Compound & Symmetry & System & Method & Remark & E_surf [J/m²] \\
\hline
(11-20) Hf2TiSiC4 surface & P3m1, trigonal & 6.8-Å-thick slab & optB88-vdW & doubtful: it includes the strain energy of another functional's geometry & 1.92 \\
HfWTi2O8 & Cmmm & (010) surface, 10.0 Å film & HISS & doubtful: it includes the strain energy of another functional's geometry & 0.74 \\